When monoclinic Sc₃Pt₄Al₇ in No. 12 is calculated with r2SCAN meta-GGA, the DOS at E_F is 0.44 per eV per atom. When monoclinic Fe₆CN₂ in No. 12 is calculated with r2SCAN meta-GGA, the C11 is 283 GPa, the C12 is 105 GPa, the C13 is 108 GPa, the C22 is 274 GPa, the C23 is 101 GPa and the C33 is 277 GPa. We ran r²SCAN+rVV10 on Li2SeCl6 in R-3 and found that its hole effective mass m_h* in the (001) plane is 4.0 mₑ and its hole effective mass along the c axis is 13 mₑ. We ran r2SCAN meta-GGA on tetragonal Y₂MoO₆ in No. 142 and found that its principal EFG component V_zz at the Y site is 5.26 ×10²¹ V/m², its Y quadrupolar asymmetry parameter η_Q is 0.53, its principal EFG component V_zz at the Mo site is -12.3 ×10²¹ V/m², its Mo quadrupolar asymmetry parameter η_Q is 0.00, its magnitude of C_Q(Mo) is 6.56 MHz and its highest pure quadrupole resonance frequency of molybdenum is 1.97 MHz. When NiCu5Ga2 in Pbam is calculated with r2SCAN meta-GGA, the plasma energy ħω_p is 6.30 eV, the rms electron group velocity at E_F is 6.92 ×10⁵ m/s, the ρ_0 × λ is 9.14 ×10⁻¹⁶ Ω m², the lowest Drude plasma frequency is 6.07 eV, the maximum Drude plasma frequency is 6.46 eV and the ρ × λ (best axis) is 9.01 ×10⁻¹⁶ Ω m². We ran r2SCAN meta-GGA on tetragonal FrK₂CoO₂ in No. 139 and found that its principal EFG component V_zz at the Fr site is -9.53 ×10²¹ V/m², its Fr quadrupolar asymmetry parameter η_Q is 0.02, its principal EFG component V_zz at the K site is 3.92 ×10²¹ V/m², its K quadrupolar asymmetry parameter η_Q is 0.00, its magnitude of C_Q(K) is 5.72 MHz and its highest pure quadrupole resonance frequency of potassium is 2.86 MHz. When trigonal BaMnRuO₆ in No. 149 is calculated with r²SCAN+U, the magnetization M is 0.11 μB/atom. When monoclinic Ho₂NBrCl₂ in No. 12 is calculated with r²SCAN+rVV10, the energy offset between the first and second valence bands is 0.45 eV. When monoclinic NaCa₂LaS₄ in No. 10 is calculated with r2SCAN meta-GGA, the electron DOS effective mass is 0.80 mₑ, the 300 K effective density of conduction-band states N_C is 1.8e+19 per cm³, the energy distance from the lowest conduction band to the next is 1.56 eV, the hole effective mass m_p* is 1.4 mₑ, the density of states effective mass of holes is 1.9 mₑ and the N_v at 300 K is 6.5e+19 per cm³. We ran r2SCAN meta-GGA on monoclinic Ca₃Au₇Ge₄ in No. 12 and found that its partial DOS of Ca 3d states at E_F per eV and Ca atom is 0.28, its partial DOS of Au 5d states at E_F per eV and Au atom is 0.099, its partial DOS of Ge 4s states at E_F per eV and Ge atom is 0.041 and its partial DOS of Ge 4p states at E_F per eV and Ge atom is 0.48. When Y13Sc3 in Amm2 is calculated with r2SCAN meta-GGA (remark: metallic, and in good metals electrons carry most of the heat), the Pugh ratio (K/G) is 1.50, the speed of longitudinal sound waves is 4.40 km/s, the shear wave velocity is 2.61 km/s, the v_m is 2.89 km/s, the characteristic Debye temperature Θ is 271 K and the κ_L,min is 0.53 W/(m K). We ran r2SCAN meta-GGA on orthorhombic LaAuGa₂ in No. 63 and found that its plasma energy ħω_p is 4.58 eV, its rms electron group velocity at E_F is 6.12 ×10⁵ m/s, its ρ_0 × λ is 14.9 ×10⁻¹⁶ Ω m², its lowest Drude plasma frequency is 3.18 eV, its maximum Drude plasma frequency is 5.33 eV and its ρ × λ (best axis) is 11.1 ×10⁻¹⁶ Ω m². When tetragonal Ta₃VMn₂ in No. 123 is calculated with r2SCAN meta-GGA, the ΔE_f is -0.09 eV per atom. When orthorhombic Mg₃ZrPt₂ in No. 26 is calculated with r2SCAN meta-GGA, the first-neighbor distance r(Mg–Pt) is 2.62 Å and the first-neighbor distance r(Zr–Pt) is 2.72 Å. We ran r²SCAN shifted to the HSE06 gap on K3Li2PtF9 in P-3m1 and found that its n(E ⊥ c) at 589 nm is 1.53 and its refractive index n_c at 589 nm is 1.55. When tetragonal Sc₂Rh₅B₂P in No. 127 is calculated with r2SCAN meta-GGA, the ΔE_f is -0.91 eV per atom. We ran HSE06 hybrid DFT on orthorhombic Sr₃H₅F in No. 63 and found that its calculated smallest valence-to-conduction band separation at the same k-point is 2.46 eV and its calculated band-gap energy (incl. SOC) is 2.46 eV. When cubic Ca₆Ir₇Al₁₆ in No. 225 is calculated with r2SCAN meta-GGA, the first-neighbor distance r(Ir–Al) is 2.58 Å and the first-neighbor distance r(Ca–Al) is 3.05 Å. We ran r2SCAN meta-GGA on monoclinic V₂FeGe in No. 11 and found that its Fe local moment is 2.17 μ_B and its Ge local moment is -0.03 μ_B. We ran r2SCAN meta-GGA on rhombohedral CaBi₂HfO₆ in No. 146 and found that its Pugh ratio (K/G) is 3.16, its speed of longitudinal sound waves is 3.51 km/s, its shear wave velocity is 1.65 km/s, its v_m is 1.86 km/s, its characteristic Debye temperature Θ is 225 K and its κ_L,min is 0.62 W/(m K). We ran r2SCAN meta-GGA on orthorhombic Rh₂CuZn₈ in No. 71 and found that its DOS at E_F is 0.31 per eV per atom. When orthorhombic SrAl₄Te₇ in No. 31 is calculated with r²SCAN+rVV10, the linear pressure coefficient of E_g is -240 meV/GPa, the calculated ∂E_g/∂(ln V) is 4.31 eV, the calculated slope of the minimum direct gap vs. ln(V/V_0) is 4.26 eV and the inverse volume compressibility is 18.0 GPa. We ran r2SCAN meta-GGA on tetragonal MnRh₆Sn in No. 123 and found that its V/N is 14.4 Å³ per atom. We ran HSE06 hybrid DFT on AgPb2PuO6 in R3 and found that its calculated smallest valence-to-conduction band separation at the same k-point is 2.34 eV.